Computed values

r2SCAN on HSE06 geometries predicts that the point defect Ga_In in bixbyite In2O3 (charge +1, spin 1/2, on the In site with 6 O at a mean 2.18 Å, about C1 symmetry, nucleus: In with 6 O at 2.11 to 2.26 Å, 4.81 Å from the atom with the most spin) (remark: the isotropic part lacks core polarization) has an isotropic part of the ¹¹⁵In hyperfine interaction of -55.7 MHz and an axial hyperfine parameter b for indium-115 (with A∥ = a + 2b) of 1.50 MHz.
DD-PBE0 on HSE06 geometries gives the point defect N_i in monoclinic InGaZnO4 (P2/m, #10) (Ga and Zn ordered in rows, charge +2, spin 1/2, about Cs symmetry, nucleus: In with 6 O at 2.09 to 2.43 Å and 1 N at 2.20 Å, 2.2 Å from the atom with the most spin) (remark: the isotropic part lacks core polarization) an isotropic part of the ¹¹⁵In hyperfine interaction of -57.7 MHz and an axial hyperfine parameter b for indium-115 (with A∥ = a + 2b) of -3.51 MHz.